formula; space group; theory; remark; energy of mixing ΔE_mix (reference states: SnSe and CaSe, both in space group Fm-3m) [meV atom⁻¹]
Ca3Se4Sn; Pm-3m; HSE06 hybrid DFT; doubtful; 1.106